Simulation summary

We ran RS-DDH on Sn$_2$HfGeN$_4$ (Cm) (+1% strain applied along the [010] axis) and found that its calculated smallest direct gap is 2.311 eV.